First-principles data

compound, space group, functional, result
hexagonal Li-Pd-Pb compound LiPdPb, #194, r²SCAN, permittivity at 633 nm (ε1) -13; permittivity at 633 nm (ε2) 8.5
cubic BiCu6O8 (bismuth copper oxide), #225, r²SCAN, magnetic moment 0.00 μB/atom